Calculated properties

o-HfO$_2$ [Pca2$_1$], complex formed by silicon replacing hafnium and carbon replacing oxygen, charge -1, spin 1/2, on the O site with 4 Hf at a mean 2.18 Å, about C1 symmetry, nucleus: Hf with 6 O at 2.04 to 2.25 Å and 1 C at 2.32 Å, 2.32 Å from the atom with the most spin by HSE06 hybrid DFT (remark: this charge is never the stable one; the electron may be partly the host's own; the isotropic part lacks core polarization) => isotropic hyperfine coupling constant of ¹⁷⁷Hf 38.2 MHz, dipolar ¹⁷⁷Hf hyperfine coupling constant T (A∥ = a$_{iso}$ + 2T) 5.64 MHz